First-principles data

According to HSE06 on r2SCAN geometries, the 4H polytype of SiC (P6₃mc) with arsenic substituted for 6.25% of its silicon atoms (3.0×10²¹ dopants per cm³) (ordered array of neutral impurities on quasi-cubic (k) sites, 4 nearest-neighbor C, pure host's r2SCAN lattice, local symmetry 3m, spin-orbit coupling neglected) (remark: not checked against measurements) has a theoretical forbidden energy gap of the dopant-free host of 3.137 eV.
According to r2SCAN+rVV10, rutile TiO2 with 1 Ti replaced by Al and 1 interstitial hydrogen in a supercell of 8 formula units (lowest-energy configuration found, (110) film under +2% biaxial strain, space group P1, ideal rutile axes with a ≤ b) (remark: not checked against measurements; undoped rutile TiO2 comes out much too soft; includes local shifts around the defects) has a mean polar displacement Δ_Ti along a of 0.045 Å, a mean Ti polar displacement along the b axis of 0.044 Å and an average c-axis polar displacement of titanium atoms of 0.074 Å.
According to r2SCAN+rVV10, the reaction O-H* + SiMe3(NMe2) → O-SiMe3* + HNMe2 (first ligand exchange) on α-phase Al2O3(0001) surface after hydroxylation, with an areal density of bridging OH of 15.3 nm⁻² (in-plane supercell area 1.37 nm²) (remark: not checked against measurements; the by-product is still bonded) has a reaction energy excluding product desorption (separated reactants to adsorbed products) of 1.20 eV.
According to rev-vdW-DF2, the reaction H2O* + Cl* → HCl* + OH* on Si-terminated TaSi2(10-12) has a dTS(O-H), breaking bond of 1.38 Å, a TS H···Cl distance (bond formation) of 1.45 Å, a rigid-slab imaginary frequency at the first-order saddle point, given as a positive number of 178 cm-1, a transition-state net Bader charge of the adsorbate of -0.79 e and a zero-point energy correction to the forward activation energy of -0.13 eV.
At the harmonic transition-state theory on r2SCAN+rVV10//rev-vdW-DF2 level, the reaction SiH2* → SiH* + H* on Mo(111) (remark: the same calculation in rev-vdW-DF2 missed its lab check on barriers) shows a base-10 logarithm of the forward reaction rate constant in s⁻¹ at 200 °C of 12.3, a base-10 logarithm of the forward reaction rate constant in s⁻¹ at 300 °C of 12.5, a base-10 logarithm of the forward reaction rate constant in s⁻¹ at 400 °C of 12.6 and a log10 of the reverse rate constant in s⁻¹ at 300 °C, per site at unit coverages of 8.7.
At the r²SCAN level, an O atom (of a hydroxyl; neighbours Ga at 1.95 Å (which has 4 O), In at 2.31 Å (5 O), In at 2.37 Å (5 O); H at 0.983 Å; 0.98 Å from the defect) at interstitial H (charge +1; as a hydroxyl; nearest metals Ga at 2.4 Å, Ga at 2.6 Å, In at 2.7 Å, In at 2.8 Å and In at 2.8 Å) in amorphous InGaZnO4 (remark: not checked against measurements; a learned potential made the glass; without the cell's charged background, about 0.2 eV higher per unit of positive charge; with the core hole its sign may differ) shows an initial-state O 1s core-level binding energy shift relative to the O average in the defect-free film of 1.31 eV and a defect-induced initial-state shift in the O 1s binding energy of the same atom of 1.68 eV.
At the r2SCAN+rVV10//rev-vdW-DF2 level, c-C(CH3)N(CH3)SiHN(CH3)/Ir(111) (remark: the same calculation in rev-vdW-DF2 missed its lab check) shows an E_form using CH4, NH3, SiH4 and H2 gases as references of 0.88 eV.
At the ωB97M-V//ωB97X-D3(BJ) level, the gas-phase dissociation GeCl3(StBu)⁻ → GeCl2(StBu)⁻ + Cl (remark: not checked against measurements) shows a dissociation energy (T = 0 K) of 2.01 eV.